With DFT (r2SCAN), we obtain for migration of the chromium interstitial in trigonal Ta2N (P-31m) a Bader charge on Cr in the most stable configuration of -0.74 e, a magnetic moment of the chromium atom in the minimum-energy configuration of 0 μB, a ground-state relaxation volume of 16.0 Å^3, a shortest Cr–N interatomic distance in the most stable configuration of 2.12 angstrom and a shortest Cr–Ta interatomic distance in the most stable configuration of 2.35 angstrom. With DFT (r2SCAN), we obtain for migration of the chromium interstitial in orthorhombic NiSi (Pnma) (lattice parameters b < a < c) a Bader charge on Cr in the most stable configuration of 0.59 e, a magnetic moment of the chromium atom in the minimum-energy configuration of 1.97 μB, a ground-state relaxation volume of 16.6 Å^3, a shortest Cr–Si interatomic distance in the most stable configuration of 2.36 angstrom and a shortest Cr–Ni interatomic distance in the most stable configuration of 2.48 angstrom. With DFT (r2SCAN), we obtain for cleavage through a sheet of Cr on Ta sites in the (10-10) plane of TaN (P-6m2) (WC-type structure, 2.95 Cr per nm² or 1 per 4 primitive cells of the plane, neutral cell, cut between atomic planes 1.70 Å apart, with N outermost on one side and Ta on the other, with Cr in the crystal before cleaving) (remark: r2SCAN probably overstates the clean faces' magnetism) a QTAIM atomic charge q(Cr) of 1.03 e, a d_min(Cr-N) of 2.178 angstrom, a magnetic moment on the Cr atom of 1.96 μB and a sheet-normal dilatation of -0.03 angstrom. Calculations on a chromium atom occupying a vanadium lattice site (Cr_V) in hexagonal VN (P-6m2) with DFT (r2SCAN) yield a QTAIM atomic charge q(Cr) of 1.24 e, a magnetic moment on the Cr atom of 0 μB, a relaxation volume ΔV_rel of -1.4 Å^3, a d_min(Cr-N) of 2.04 angstrom and a d_min(Cr-V) of 2.63 angstrom. Calculations on a chromium atom occupying an aluminum lattice site (CrAl) in tetragonal Ru2Al3 (I4/mmm) (energetically preferred site among the inequivalent ones) with DFT (r2SCAN) yield a QTAIM atomic charge q(Cr) of 0.89 e, a magnetic moment on the Cr atom of 2.48 μB, a relaxation volume ΔV_rel of 0.3 Å^3, a d_min(Cr-Ru) of 2.65 angstrom and a d_min(Cr-Al) of 2.76 angstrom.